First-principles data

## AlCaH5 (space group C2/c)
r2SCAN meta-GGA results
mass density: 1.70 g cm⁻³
energy relative to competing phases: 60 meV/atom
cohesive energy of the solid: 2.79 eV atom⁻¹

## Ga3Ni4Co2Nb3 (space group P-3m1)
GGA-PBE results
mass density: 8.69 g cm⁻³
energy relative to competing phases: 24 meV/atom
cohesive energy of the solid: 5.14 eV atom⁻¹
DOS at EF: 0.57 per eV per atom

## VOF (space group P21/c)
r2SCAN meta-GGA results
mass density: 4.41 g cm⁻³
energy relative to competing phases: 40 meV/atom
cohesive energy of the solid: 5.73 eV atom⁻¹
DOS at EF: 0.31 per eV per atom
expt.: VOF (rutile, P42/mnm): density = 4.41 g/cm³ (X-ray density, X-ray cell)

## La2MgHfO6 (space group P21/c)
GGA-PBE results
mass density: 7.12 g cm⁻³
energy relative to competing phases: 14 meV/atom
cohesive energy of the solid: 6.83 eV atom⁻¹

## CuGdAs2 (space group P4/nmm)
r2SCAN meta-GGA results
mass density: 8.09 g cm⁻³
energy relative to competing phases: -39 meV/atom
cohesive energy of the solid: 4.33 eV atom⁻¹
DOS at EF: 0.22 per eV per atom

## NbF2 (space group P42/mnm)
r2SCAN meta-GGA results
mass density: 4.86 g cm⁻³
cohesive energy of the solid: 4.99 eV atom⁻¹

## NbS4 (space group I4/mcm)
HSEsol results
mass density: 3.41 g cm⁻³
energy relative to competing phases: 246 meV/atom
expt.: NbS4 (amorphous): density = 3.38 g/cm³ (mechanochemically prepared powder, gas pycnometry)

## Bi2YLi3 (space group P-3m1)
r2SCAN+rVV10 results
mass density: 6.53 g cm⁻³
energy relative to competing phases: -18 meV/atom
cohesive energy of the solid: 3.19 eV atom⁻¹

## Cr4Sb3AsO16 (space group Pmm2)
r2SCAN+U results
mass density: 5.95 g cm⁻³
energy relative to competing phases: 13 meV/atom

## Ru2LaK2O7 (space group I4/mmm)
r2SCAN meta-GGA results
mass density: 5.37 g cm⁻³
cohesive energy of the solid: 5.12 eV atom⁻¹
DOS at EF: 0.11 per eV per atom

## Mn6ScGe6 (space group P6/mmm)
r2SCAN meta-GGA results
mass density: 7.32 g cm⁻³
energy relative to competing phases: -6 meV/atom
cohesive energy of the solid: 3.88 eV atom⁻¹
DOS at EF: 0.23 per eV per atom

## Tl5CrCl8 (space group Cmmm)
r2SCAN+U+rVV10 results
mass density: 4.69 g cm⁻³
energy relative to competing phases: 78 meV/atom